Calculated properties

crystal; space group; case; functional; remark; result
MgS; No. 160; hole transport; r²SCAN + spin-orbit coupling; -; "thermoelectric power (TEP) at 900 K with doping of 1e+18 per cubic centimetre 810 uV/K; thermoelectric power (TEP) at 900 K with doping of 1e+19 per cubic centimetre 612 uV/K; thermoelectric power (TEP) at 900 K with doping of 1e+20 per cubic centimetre 416 uV/K; thermoelectric power (TEP) at 900 K with doping of 1e+21 per cubic centimetre 236 uV/K"
LaMg2ZnP3; P63/mmc; -; r2SCAN meta-GGA; -; "per-axis rms displacement of La atoms from equilibrium at 0 K 0.035 angstrom; per-axis rms displacement of Mg atoms from equilibrium at 0 K 0.059 angstrom; per-axis rms displacement of Zn atoms from equilibrium at 0 K 0.052 angstrom; per-axis rms displacement of P atoms from equilibrium at 0 K 0.051 angstrom"
La2AgCuO2S2; No. 115; conduction electrons; HSE06 + spin-orbit coupling; -; "thermoelectric power (TEP) at 900 K with doping of 1e+18 per cubic centimetre -520 uV/K; thermoelectric power (TEP) at 900 K with doping of 1e+19 per cubic centimetre -324 uV/K; thermoelectric power (TEP) at 900 K with doping of 1e+20 per cubic centimetre -147 uV/K"
HgZn2Se3; No. 9; -; r²SCAN+rVV10; without LO-TO splitting; highest-frequency Γ mode without LO–TO splitting 226 1/cm
beta-NaMnO2; -; temp. 300 K; r²SCAN+U; -; "phonon frequency at 50% of cumulative κ_lat (grain size 100 nm) 180 1/cm; phonon frequency at 90% of cumulative κ_lat (grain size 100 nm) 458 1/cm"
Ba(PF6)2; No. 115; -; r²SCAN and r²SCAN+rVV10; -; "ε_inf 1.83; vibrational part of the static dielectric constant 2.07; optical refractive index 1.35; refractive index anisotropy (Δn) 0.004; optical reflectivity at photon energies below E_g 0.023; α_el 11.5 Å³ per formula unit"
LiFe2F6; P42/mnm; -; HSE06 hybrid DFT; -; "ε_inf 6.99; optical refractive index 2.64; refractive index anisotropy (Δn) 2.496; optical reflectivity at photon energies below E_g 0.204; α_el 15.8 Å³ per formula unit"
Mg2Ni3O8; No. 12; temp. 300 K; r²SCAN+U; -; "phonon frequency at 50% of cumulative κ_lat (grain size 100 nm) 134 1/cm; phonon frequency at 90% of cumulative κ_lat (grain size 100 nm) 282 1/cm"
LaScS3; No. 62; hole transport; r²SCAN + spin-orbit coupling; -; "thermoelectric power (TEP) at 600 K with doping of 1e+18 per cubic centimetre 556 uV/K; thermoelectric power (TEP) at 600 K with doping of 1e+19 per cubic centimetre 361 uV/K; thermoelectric power (TEP) at 600 K with doping of 1e+20 per cubic centimetre 189 uV/K; thermoelectric power (TEP) at 600 K with doping of 1e+21 per cubic centimetre 91 uV/K"
CuCdVO4; No. 63; -; r2SCAN meta-GGA; -; computed smallest direct gap 1.27 eV
Ga2Se2S; Cc; at 300 K; r2SCAN meta-GGA; -; "median mean free path of heat carriers 78 nm; v_median of heat-carrying phonons 2.0 km/s; median heat-carrier lifetime 35 ps"
InB5O8(OH)2; No. 5; conduction electrons; HSE06 + spin-orbit coupling; -; "thermoelectric power (TEP) at 900 K with doping of 1e+18 per cubic centimetre -689 uV/K; thermoelectric power (TEP) at 900 K with doping of 1e+19 per cubic centimetre -491 uV/K; thermoelectric power (TEP) at 900 K with doping of 1e+20 per cubic centimetre -295 uV/K; thermoelectric power (TEP) at 900 K with doping of 1e+21 per cubic centimetre -114 uV/K"